Calculated properties

the gas-phase dissociation B(SH)2 → B(SH) + SH / CCSD(T)//ωB97X-D3(BJ) (remark: not checked against measurements) / bond dissociation energy at 0 K 3.28 eV